Calculated properties

- SnYb<sub>2</sub>Ge<sub>2</sub> (P4/mbm, #127), Al dopant on a Ge site (AlGe), on 1 of 12 sublattice sites: r²SCAN substitution energy E<sub>sub</sub> 0.61 eV
- YLaSbO<sub>2</sub> (I4mm, #107), C dopant on an O site (CO), on 1 of 10 sublattice sites: BEEF-vdW (remark: doubtful: it includes the strain energy of another functional's geometry) substitution energy E<sub>sub</sub> 8.54 eV
- CsSnTe2S (P-1), Cl substituting for S, 1 in 6: GGA-PBEsol substitution energy E<sub>sub</sub> -0.58 eV
- Si<sub>4</sub>Ge<sub>3</sub>Sn (Cmm2, #35), Co dopant on a Si site (CoSi) (next to 1 Ge, 2 Si and 1 Sn), on 1 of 16 sublattice sites: MACE-MPA-0 (machine-learned potential) substitution energy E<sub>sub</sub> 0.84 eV
- BaTiO3 (C2221), Pt substituting for Ti (site 1 of 2), 1 in 6: GGA-PBEsol substitution energy E<sub>sub</sub> 7.84 eV
- α-MoB2 (P6/mmm), Gd substituting for Mo, 1 in 8: HSE substitution energy E<sub>sub</sub> -0.92 eV
- cubic Hf<sub>3</sub>N<sub>4</sub>, Pt dopant on a Hf site (PtHf), on 1 of 12 sublattice sites: MACE-MPA-0 (machine-learned potential) substitution energy E<sub>sub</sub> 7.18 eV
- Ga<sub>2</sub>Co<sub>7</sub>La<sub>3</sub> (C2/m, #12), Si dopant on a Ga site (SiGa), on 1 of 6 sublattice sites: r²SCAN (remark: doubtful) substitution energy E<sub>sub</sub> -0.43 eV
- Ru6Al5P (C2/m), Zn substituting for Al (site 2 of 3), 1 in 10: PET-OMat-S (machine-learned potential) substitution energy E<sub>sub</sub> 1.62 eV
- BaPdAg2In4 (R-3m), Cu substituting for Pd, 1 in 4: r²SCAN substitution energy E<sub>sub</sub> 1.33 eV
- Pb<sub>2</sub>ScNaO<sub>6</sub> (R3, #146), Bi dopant on a Pb site (BiPb) (site 1 of 2), on 1 of 6 sublattice sites: SCAN (remark: doubtful: it includes the strain energy of another functional's geometry) substitution energy E<sub>sub</sub> 0.14 eV
- TiGeO4 (Pmmm), Ga substituting for Ti (site 1 of 2), 1 in 8: HSE (remark: doubtful: it includes the strain energy of another functional's geometry) substitution energy E<sub>sub</sub> 6.67 eV
- monoclinic Rb₃KAu₂Sb₂ (Pm, #6), Sr replacing Rb (site 1 of 3), sublattice concentration 1/12: optB88-vdW (remark: doubtful: it includes the strain energy of another functional's geometry) substitution energy E<sub>sub</sub> 0.28 eV
- VTe<sub>2</sub> (P-3m1, #164), Ti dopant on a vanadium site (Ti<sub>V</sub>), on 1 of 9 sublattice sites: r²SCAN (remark: doubtful: it includes the strain energy of another functional's geometry) substitution energy E<sub>sub</sub> -1.34 eV
- Zn<sub>5</sub>Mg<sub>3</sub>S<sub>8</sub> (P3m1, #156), N dopant on a S site (NS) (site 5 of 8), on 1 of 24 sublattice sites: GGA-PBEsol substitution energy E<sub>sub</sub> 3.15 eV
- NiFeZr<sub>4</sub> (I422, #97), Co dopant on a Ni site (CoNi), on 1 of 4 sublattice sites: r2SCAN+rVV10 substitution energy E<sub>sub</sub> 0.26 eV
- Ti<sub>2</sub>HfB<sub>4</sub> (Immm, #71), vanadium dopant on a Ti site, on 1 of 10 sublattice sites: GGA-PBEsol substitution energy E<sub>sub</sub> 0.19 eV
- Al<sub>7</sub>AgCa<sub>2</sub> (P4mm, #99), Mg dopant on an Ag site (MgAg), on 1 of 4 sublattice sites: GGA-PBEsol (remark: doubtful) substitution energy E<sub>sub</sub> 1.09 eV
- L21 AlCu<sub>2</sub>Ti, Si dopant on an Al site (SiAl), on 1 of 8 sublattice sites: r²SCAN substitution energy E<sub>sub</sub> 0.64 eV
- Ge<sub>3</sub>SiC (Cm, #8), N dopant on a C site (NC) (next to 3 Ge and 1 Si), on 1 of 6 sublattice sites: BLYP (remark: doubtful: it includes the strain energy of another functional's geometry) substitution energy E<sub>sub</sub> -0.12 eV
- Zn<sub>2</sub>CdMgO<sub>4</sub> (Cmmm, #65), Cl dopant on an O site (ClO) (next to 2 Cd, 2 Mg and 2 Zn), on 1 of 16 sublattice sites: r2SCAN+D4 substitution energy E<sub>sub</sub> 3.88 eV
- MoW<sub>2</sub>N<sub>3</sub> (P-6m2, #187), S dopant on a N site (SN) (next to 6 W), on 1 of 12 sublattice sites: AM05 (remark: doubtful: it includes the strain energy of another functional's geometry) substitution energy E<sub>sub</sub> 2.53 eV
- AgYCaS<sub>3</sub> (C2/m, #12), P dopant on a S site (PS) (next to 4 Ag and 2 Y), on 1 of 18 sublattice sites: r2SCAN+D3(BJ)-ATM substitution energy E<sub>sub</sub> 1.80 eV
- Zn<sub>4</sub>Se<sub>3</sub>Te (Pmm2, #25), Cl dopant on a Te site (ClTe), on 1 of 4 sublattice sites: SevenNet-l3i5+D3(BJ) (machine-learned potential) substitution energy E<sub>sub</sub> -0.55 eV